Computed values

Task: estimate the DFT-r2SCAN result for substitutional Zn on an Hf site near the amorphous HfO$_{2}$/amorphous InGaZn$_{4}$O$_{7}$ interface (interface 1, depth 4.7 Å into a-HfO$_{2}$, 7 oxygen neighbors) (remark: one site in one model; shallow levels aren't counted; its depth differs with its charge).
Answer: stable charge state at the VBM of amorphous InGaZn$_{4}$O$_{7}$ 0.00 e and equilibrium charge state at E$_{F}$ = E$_{C}$ in a-InGaZn$_{4}$O$_{7}$ -2 e

Q: What does DFT-HSE06 give for V_O with added N near the a-Al$_{2}$O$_{3}$/a-InGaZn$_{4}$O$_{7}$ interface (6.4 Å from interface 1 on the amorphous InGaZn$_{4}$O$_{7}$ side) (remark: one site in one model; shallow levels aren't counted; includes a wider rearrangement of the stack)?
A: The stable charge state at the VBM of amorphous InGaZn$_{4}$O$_{7}$ is 3 e and the equilibrium charge state at E$_{F}$ = E$_{C}$ in a-InGaZn$_{4}$O$_{7}$ is -1 e.